{"compound": "CaAl2As2O7", "space_group": "R32", "method": "DFT-r2SCAN", "maximum longitudinal piezoelectric coefficient e_33* [C m⁻²]": 0.23, "maximum d_33 over all directions [pC/N]": 2.8, "largest shear piezoelectric modulus d [pC/N]": 5.7, "magnitude of the hydrostatic piezoelectric coefficient d_h [pC/N]": 0.0, "maximum longitudinal piezoelectric voltage coefficient g_33* [mV m/N]": 40.0, "largest squared thickness coupling factor [%]": 0.5}